Computed values

Formula & Symmetry & Case & Theory & Computed band gap [eV] \\
\hline
Hf5S3Se5Te2 & P3m1 & +3% biaxial strain in the (0001) plane & HSE06+D3(BJ) & 0.39 \\
Hg$_3$CdSe$_2$Te$_2$ & R3m & on the lattice of Hg3ZnSe2Te2 & HSE12 & 0.19 \\
Th$_4$N$_4$BrF$_3$ & I4mm & - & EV93 & 2.99 \\
CoNi$_3$Si$_8$ & Pm-3m & -1.5% uniaxial strain along [110] & HISS & 0.00 \\